Computed values

formula & method & remark & energy of reaction with all species adsorbed separately [eV] \\
\hline
reaction Mo(N(CH3)2)2* + H* → Mo(N(CH3)2)* + HN(CH3)2* on Mo(321) & rev-vdW-DF2 & this method puts whole depositions too far uphill & 0.79 \\
Ru(C$_{2}$H$_{5}$)_ads → Ru_ads + C$_{2}$H$_{5}$_ads on ruthenium (10-11) & RPBE//rev-vdW-DF2 & this method puts whole depositions too far uphill & 0.46 \\